{"formula": "ordered Sn0.25Ge0.25Si0.5O2", "sg": "P2/m, no. 10", "xc": "DFT (PBEsol)", "harmonic mean of the directional hole effective masses [m_0]": 1.351}
{"formula": "ordered Mg0.25Zn0.75S0.5Se0.5", "sg": "P3m1, no. 156", "case": "4 GPa", "xc": "PBE+D3(BJ)", "harmonic mean of the directional hole effective masses [m_0]": 0.360}
{"formula": "Sc2O3", "sg": "R3m, no. 160", "case": "+2.4% axial strain along [11-20] at fixed cross-section", "xc": "DFT (PBE)", "harmonic mean of the directional hole effective masses [m_0]": 0.962, "strain-induced change in total energy [meV/atom]": 5.028, "uniaxial normal stress (compression negative) [GPa]": 5.574}
{"formula": "AlBN2", "sg": "R3m", "case": "-0.5% uniaxial strain along [0001]", "xc": "DFT (LDA)", "remark": "doubtful", "harmonic mean of the directional hole effective masses [m_0]": 0.723}
{"formula": "rutile GeO2", "sg": "P42/mnm, no. 136", "case": "+2% axial strain along [001] at fixed cross-section", "xc": "DFT (LDA)", "harmonic mean of the directional hole effective masses [m_0]": 1.265, "strain-induced change in total energy [meV/atom]": 6.069, "uniaxial normal stress (compression negative) [GPa]": 10.63}
{"formula": "ZrO2", "sg": "P42/nmc", "case": "+2.4% uniaxial strain along [110]", "xc": "DFT (PBEsol)", "remark": "doubtful", "harmonic mean of the directional hole effective masses [m_0]": 1.376}
{"formula": "ordered Ge0.75Si0.25O2", "sg": "R-3, no. 148", "xc": "r2SCAN+D3(BJ)", "remark": "doubtful", "harmonic mean of the directional hole effective masses [m_0]": 1.150}
{"formula": "WMoSe4", "sg": "P-6m2", "case": "+2% biaxial strain in the (0001) plane", "xc": "GLLB-SC", "harmonic mean of the directional hole effective masses [m_0]": 0.818}
{"formula": "SnZrSr2S6", "sg": "P-3m1, no. 164", "xc": "DFT (PBEsol)", "harmonic mean of the directional hole effective masses [m_0]": 0.596}
{"formula": "LuCs3I3Br3", "sg": "R3m, no. 160", "case": "1 GPa", "xc": "DFT (PBEsol)", "harmonic mean of the directional hole effective masses [m_0]": 1.380}
{"formula": "GeSc4Te7", "sg": "P-3m1, no. 164", "case": "+1.6% equibiaxial strain in (0001), other strain components zero", "xc": "vdW-DF-cx", "harmonic mean of the directional hole effective masses [m_0]": 0.456, "strain-induced change in total energy [meV/atom]": 4.584, "mean in-plane normal stress in the tension-positive convention [GPa]": 1.409}
{"formula": "InGa5N6", "sg": "R3, no. 146", "xc": "DFT (LDA)", "harmonic mean of the directional hole effective masses [m_0]": 0.397}